DFT results

1. Sc(CH3C(CH2)CH3)Br2 adsorbed on Al/Sc-terminated Al3Sc(111): RPBE//rev-vdW-DF2 (remark: the same calculation in rev-vdW-DF2 missed its lab check) formation energy (against Sc(s), HBr(g), CH4(g) and H2(g)) -0.92 eV
2. Mo((CH3)3CN)(N(CH3)2) adsorbed on Si-terminated hexagonal MoSi2(10-11): rev-vdW-DF2 (remark: this method missed its lab check) formation energy (against Mo(s), CH4(g), NH3(g) and H2(g)) 3.52 eV
3. Al(N(CH3)3) adsorbed on Al-terminated θ-CuAl2(001): r2SCAN+rVV10//rev-vdW-DF2 (remark: the same calculation in rev-vdW-DF2 missed its lab check) formation energy (against Al(s), CH4(g), NH3(g) and H2(g)) 2.23 eV
4. RhCl on O/Rh(211) at an O precoverage of 7.5 atoms/nm², 1.07 nm² of surface per periodic cell: RPBE//rev-vdW-DF2 (remark: the same calculation in rev-vdW-DF2 missed its lab check on clean surfaces; the layer rearranges into a higher form than its reference, and a lower one may exist) formation energy (against Rh(s), HCl(g) and H2(g)) -0.16 eV, change in adsorption energy from the clean surface (positive if weaker) 0.60 eV
5. hydrogen interstitial (H_i) in a-In-Ga-Zn-O with In:Ga:Zn = 3:1:2, averaged over sites, E_F = CBM, ½H2 reference: HISS (remark: a learned potential made the glass; not checked against measurements; some of its traps are shallow in r2SCAN, and may ionise in a larger cell) formation energy (charge -1) 0.59 eV
6. surface-bound Ir(C2H4)(acac) on Ir(211), acac: acetylacetonate: RPBE//rev-vdW-DF2 (remark: the same calculation in rev-vdW-DF2 missed its lab check) formation energy (against Ir(s), CH4(g), H2O(g) and H2(g)) 7.57 eV
7. cyclo[C(CH(CH3)2)CHCH2C(CH3)CHCH] adsorbed on Ru(10-15): rev-vdW-DF2 (remark: this method missed its lab check) formation energy (against CH4(g) and H2(g)) 5.57 eV
8. an interstitial O2 molecule in amorphous InGaZnO4 (cooled at 270 K/ps), at a site beside a void where it rests at charge 0 as a triplet O2 molecule, with O bonded to no metal, and O bonded to no metal, Fermi level at the conduction band minimum, against O2 gas: DFT (r2SCAN) (remark: a learned potential made the glass; not checked against measurements, and a related check on crystals missed; without dispersion; one site in one model) formation energy (charge 0) -0.15 eV, formation energy (charge -1) -0.24 eV, formation energy (charge -2) -0.39 eV
9. CH3CCHC(CH2)O on Mo(110): optB88-vdW//rev-vdW-DF2 (remark: the same calculation in rev-vdW-DF2 missed its lab check) formation energy (against CH4(g), H2O(g) and H2(g)) 2.50 eV
10. Mo(C6H6) adsorbed on the Mo/N-terminated (001) surface of β-Mo2N: r2SCAN+rVV10//rev-vdW-DF2 (remark: the same calculation in rev-vdW-DF2 missed its lab check) formation energy (against Mo(s), CH4(g) and H2(g)) 6.80 eV
11. an interstitial O2 molecule in amorphous In-Ga oxide (In:Ga = 1:2), at a site beside a void where it rests at charge 0 as a triplet O2 molecule, with O bonded to no metal, and O bonded to no metal, Fermi level at the conduction band minimum, against O2 gas: hybrid DFT (HSE06) (remark: a learned potential made the glass; not checked against measurements, and a related check on crystals missed; without dispersion; one site in one model) formation energy (charge 0) 1.20 eV, formation energy (charge -1) 0.70 eV
12. CHCCHCHCCHO on W(110): rev-vdW-DF2 (remark: this method missed its lab check) formation energy (against CH4(g), H2O(g) and H2(g)) 3.23 eV
13. adsorbed cyclo-CH2CH2CHCHCH2CHCHCH on the (111) surface of copper: rev-vdW-DF2 (remark: this method missed its lab check) formation energy (against CH4(g) and H2(g)) 8.10 eV
14. N occupying the oxygen site in amorphous 5:1:6 In-Ga-Zn oxide, for E_F at the conduction band minimum and ½N2 and ½O2 reservoirs, at the oxygen site formerly bound to indium at 2.14, 2.20 and 2.21 Å: hybrid DFT (HSE06) (remark: a learned potential made the glass; not checked against measurements, and a related check on crystals missed; one site in one model) formation energy (charge +1) 4.80 eV, formation energy (charge -1) 4.38 eV
15. W(N(CH3)2)2 adsorbed on Si-terminated tetragonal WSi2(112): r2SCAN+rVV10//rev-vdW-DF2 (remark: the same calculation in rev-vdW-DF2 missed its lab check) formation energy (against W(s), CH4(g), NH3(g) and H2(g)) 2.25 eV
16. CH3CH(CH3)NCHCNCH(CH3)CH3 adsorbate on CoSi2(111), Si-terminated: rev-vdW-DF2 (remark: this method missed its lab check) formation energy (against CH4(g), NH3(g) and H2(g)) 5.97 eV
17. interstitial O near the a-HfO2/a-SiO2 interface, 1.8 Å into the amorphous HfO2 from interface 2, bonded to 4 Hf at charge +2, bonded to 2 Hf + 1 Si at charge -2, Fermi level at the VBM of amorphous HfO2, against O2 molecules: HISS (remark: one site in one model; includes a wider rearrangement of the stack; the defect moves or rebonds away from this site; not converged with the cell's size; its depth differs with its charge; not checked against measurements) formation energy (charge -2) 4.86 eV
18. substitutional hydrogen on an oxygen site, H_O, in amorphous indium gallium zinc oxide (In:Ga:Zn = 10:1:1), mean over 5 sites with 3 In around the site, Fermi level at the conduction band minimum, against ½O2 and ½H2: hybrid DFT (HSE06) (remark: a learned potential made the glass; not checked against measurements; some of its traps are shallow in r2SCAN, and may ionise in a larger cell) formation energy (charge -1) 4.76 eV
19. interstitial O in amorphous In-Ga-Zn oxide (In:Ga:Zn = 3:2:1), at a site where it rests at charge 0 as a peroxide ion, with O bonded to Ga at 1.86 Å, In at 2.18 Å, and O bonded to Ga at 2.16 Å, In at 2.17 Å, Fermi level at the conduction band minimum, against ½O2: DFT (r2SCAN) (remark: a learned potential made the glass; not checked against measurements, and a related check on crystals missed; a single hole may be bound too weakly; one site in one model; includes a lasting rearrangement of the glass) formation energy (charge -1) 0.20 eV
20. NH2 on the Ni/Si-terminated NiSi(010) surface (b < a < c setting): rev-vdW-DF2 (remark: this method missed its lab check) formation energy (against NH3(g) and H2(g)) -0.97 eV
21. oxygen interstitial (O_i) in a-In-Ga-Zn-O with In:Ga:Zn = 1:2:1, at a site where it rests at charge 0 as a peroxide ion, with O bonded to Ga at 1.87 Å, Zn at 2.22 Å, and O bonded to Zn at 1.96 Å, In at 2.15 Å, Fermi level at the conduction band minimum, against ½O2: HISS (remark: a learned potential made the glass; not checked against measurements, and a related check on crystals missed; one site in one model) formation energy (charge 0) 1.03 eV, formation energy (charge -2) -1.82 eV
22. atomic Ni adsorbed on Al/Ni-terminated NiAl(110) precovered with 5.3 Al(CH3) per nm², 0.94 nm² cell: rev-vdW-DF2 (remark: this method missed its lab check on clean surfaces) formation energy (against Ni(s)) -0.51 eV, change in adsorption energy from the clean surface (positive if weaker) -1.48 eV
23. C atom adsorbed on the Si-terminated Mo5Si3(110) surface: r2SCAN+rVV10//rev-vdW-DF2 (remark: the same calculation in rev-vdW-DF2 missed its lab check) formation energy (against CH4(g) and H2(g)) 2.29 eV
24. Hf(N(CH3)2)2(NH2) adsorbed on Hf/N-terminated HfN(100): RPBE//rev-vdW-DF2 (remark: the same calculation in rev-vdW-DF2 missed its lab check; the program warned about an electronic state) formation energy (against Hf(s), CH4(g), NH3(g) and H2(g)) 2.92 eV
25. interstitial O in amorphous In-Ga-Zn oxide (In:Ga:Zn = 2:1:3), at a site where it rests at charge 0 as a peroxide ion, with O bonded to In at 2.15 Å, In at 2.27 Å, and O bonded to Zn at 1.93 Å, Zn at 2.07 Å, Fermi level at the conduction band minimum, against ½O2: HISS (remark: a learned potential made the glass; not checked against measurements, and a related check on crystals missed; one site in one model) formation energy (charge 0) 0.47 eV, formation energy (charge -2) -1.35 eV
26. B2 adsorbate on the Al/Rh-terminated RhAl(110) facet: RPBE//rev-vdW-DF2 (remark: the same calculation in rev-vdW-DF2 missed its lab check) formation energy (against BH3(g) and H2(g)) -0.11 eV
27. AlCpI adsorbed on Al/Ir-terminated IrAl(110): optB88-vdW//rev-vdW-DF2 (remark: the same calculation in rev-vdW-DF2 missed its lab check) formation energy (against Al(s), CH4(g), HI(g) and H2(g)) 1.67 eV
28. oxygen interstitial (O_i) in a-In-Ga-Zn-O with In:Ga:Zn = 4:2:3, at a site where it rests at charge 0 as a peroxide ion, with O bonded to Ga at 1.89 Å, Zn at 2.09 Å, and O bonded to Ga at 2.05 Å, Zn at 2.25 Å, In at 2.40 Å, Fermi level at the conduction band minimum, against ½O2: DFT (r2SCAN) (remark: a learned potential made the glass; not checked against measurements, and a related check on crystals missed; a single hole may be bound too weakly; one site in one model) formation energy (charge -1) 0.71 eV
29. CCHCHCHC–ScSi(010) adsorption system (scandium/silicon surface termination, Miller indices in the c < a < b setting): rev-vdW-DF2 (remark: this method missed its lab check) formation energy (against CH4(g) and H2(g)) 5.78 eV
30. RhI2 adsorbed on Si-terminated MnP-type RhSi(011) (axes b < a < c): rev-vdW-DF2 (remark: this method missed its lab check) formation energy (against Rh(s), HI(g) and H2(g)) -3.06 eV
31. O vacancy near the Al2O3/4H-SiC(0001) interface, 2.9 Å into the amorphous Al2O3 from interface 1, the Si face, (0001), of 4H-SiC against Al2O3, at a site bonded to 3 Al, Fermi level at the VBM of 4H-SiC, against O2 molecules: DFT (r2SCAN) (remark: one site in one model; includes a wider rearrangement of the stack; not converged with the cell's size; a lower structure may be missing; not checked against measurements) formation energy (charge +2) 3.82 eV
32. cyclo[CH(SiI2)CHCHCHCH] adsorbed on Si-terminated ZrSi2(021) (axes c < a < b): RPBE//rev-vdW-DF2 (remark: the same calculation in rev-vdW-DF2 missed its lab check; some starts fell apart, so it may be short-lived) formation energy (against HI(g), SiH4(g), CH4(g) and H2(g)) 5.76 eV